- K₃TiNb₂O₉ in P3̄m1, No. 164: rev-vdW-DF2 near-Fermi-level density of states (DOS, window half-width ≈ 0.4 eV) 0.392 states/eV per atom
- Zr₄C₂N in Cmmm, No. 65: MS1 near-Fermi-level density of states (DOS, window half-width ≈ 0.4 eV) 0.312 states/eV per atom
- MoPd₉Ag₂ in P4/mmm, No. 123: optB88-vdW near-Fermi-level density of states (DOS, window half-width ≈ 0.4 eV) 0.990 states/eV per atom
- HfZr6N7 in C2/m: hybrid DFT (HSE06) near-Fermi-level density of states (DOS, window half-width ≈ 0.4 eV) 0.269 states/eV per atom
- Ta₅C₂N₃ in P6̄m2, No. 187, neutral N self-interstitial (Nᵢ), 40-atom supercell: HLE17 near-Fermi-level density of states (DOS, window half-width ≈ 0.4 eV) 0.293 states/eV per atom
- Sc₄Rh₈Zn₂CdGa in I4/mmm, No. 139: DFT-PBEsol near-Fermi-level density of states (DOS, window half-width ≈ 0.4 eV) 0.428 states/eV per atom
- L10 VRh, substitutional Mn impurity at the vanadium site (Mn_V), site fraction 1/16: DFT-PBEsol near-Fermi-level density of states (DOS, window half-width ≈ 0.4 eV) 1.024 states/eV per atom
- NbPd₉Ag₂ in P4/mmm, No. 123, substitutional In impurity at the Pd site (In_Pd) (site 1 of 4), site fraction 1/18: DFT (r2SCAN) near-Fermi-level density of states (DOS, window half-width ≈ 0.4 eV) 0.788 states/eV per atom